1. gallium mononitride (GaN), (Mn_Ga–Cd_Ga) defect complex, charge -1, spin 2, about Cs symmetry, nucleus: Ga with 4 N at 1.95 Å, 3.18 Å from the atom with the most spin, mean of 2 alike: PBEsol on HSE06 geometries (remark: the sign means little, as η is near 1) ⁶⁹Ga nuclear quadrupole coupling eQV_zz/h -1.85 MHz